{"compound": "TiGaN2 (titanium gallium nitride)", "space_group": "P4/mmm", "method": "LDA", "remark": "doubtful: the cell and its end members may not have kept one structure", "energy of mixing from GaN and TiN in the Fm-3m structure [meV/atom]": 164.2}
{"compound": "TiGa3N4 (titanium gallium nitride)", "space_group": "Pm-3m", "method": "HSE", "remark": "doubtful: it includes the strain energy of another functional's geometry", "energy of mixing from GaN and TiN in the Fm-3m structure [meV/atom]": 155.8}